DFT-PBEsol gives In3GaN3As in Amm2 (+4.5% shear strain between [001] and [100]) a mean nearest-neighbour (NN) spacing of 2.119 Å, a min. In–1NN distance of 2.183 Å and a longest In–neighbour distance in the first coordination sphere of 2.293 Å.
DFT (LDA) gives D022 TiAl3 in I4/mmm a V/N of 15.2 Å^3/atom.